Simulation summary

diamond cubic Si (Fd-3m), Ga on Si's site next to Ga on Si's site, charge -1, spin 1/2, about D3d symmetry, nucleus: Si with 4 Si at 2.36 Å, 4.39 Å from the atom with the most spin, mean of 6 alike by HSE06 hybrid DFT -> spin-up minus spin-down electron count in the atom's Voronoi cell -0.001 electrons
monoclinic HfO2, N-N pair (N_i–N_i), charge -1, spin 1/2, about Ci symmetry, nucleus: Hf with 7 O at 2.04 to 2.28 Å and 1 N at 2.43 Å, 2.43 Å from the atom with the most spin, mean of 2 alike by PBEsol on HSE06 geometries -> spin-up minus spin-down electron count in the atom's Voronoi cell 0.029 electrons